Computed values

Within PBEsol ΔSCF on r2SCAN geometries, an oxygen–strontium divacancy in antiferrodistortive strontium titanate (charge 0, on the O site with 2 Ti at 1.96 Å and 4 Sr at 2.67 to 2.85 Å, atom: Sr with 11 O at 2.60 to 2.92 Å, 2.8 Å from the defect) (remark: such values missed their lab check, which had only other elements) is found to have a Sr 3d binding energy shift with respect to the pristine bulk of -0.08 eV.